Computed values

Crystal; Symmetry; Theory; Remark; Bulk modulus K [GPa]
MnRh3Pt; P2_1/m; r2SCAN; not the ground state; 221